Calculations on interstitial nitrogen just below the copper (111) surface (least tightly bound of 5 adsorbed N per cell (9.9 per nm²), incorporated at its most favorable site up to 2.15 Å into the slab, with the others kept on the surface) with r2SCAN+rVV10 on rescaled rev-vdW-DF2 geometries (remark: the same calculation in rev-vdW-DF2 missed its lab check on pure metals; the layer reconstructs the surface, and other reconstructions may be lower; metastable, as a structure with a displaced host atom lies over 1 eV lower; reference state: metastable, as a structure with two adatoms bonded lies lower) yield a relative energy (on-surface nitrogen taken as zero) of -0.90 eV.
Calculations on interstitially dissolved N in the subsurface region of IrAl(110) terminated by Al and Ir (least strongly bound atom of the N adlayer (5.9 nm⁻², 3 per cell), lowest-energy site at a depth of 2.15 to 4.3 Å, other adatoms remaining on the surface) with r2SCAN+rVV10 on rescaled rev-vdW-DF2 geometries (remark: the same calculation in rev-vdW-DF2 missed its lab check on pure metals; the layer reconstructs the surface, and other reconstructions may be lower; a whole plane shifted sideways, so it may depend on the slab's size; reference state: metastable, as a structure with two adatoms bonded lies lower) yield a relative energy (on-surface nitrogen taken as zero) of 2.84 eV.